Simulation summary

TiTaAgAl5 (P4/mmm) by DFT-PBEsol -> electronic DOS in a window of about ±0.2 eV centered on the Fermi energy 0.736 states/eV per atom, Voigt–Reuss–Hill shear modulus 67.54 GPa, Hill-averaged Young's modulus 171.3 GPa, second-order elastic constant C11 191.5 GPa, second-order elastic constant C12 121.5 GPa, second-order elastic constant C13 70.11 GPa
tetragonal HfRh4Zn2Ga (P4/mmm, no. 123) by WC -> electronic DOS in a window of about ±0.2 eV centered on the Fermi energy 0.208 states/eV per atom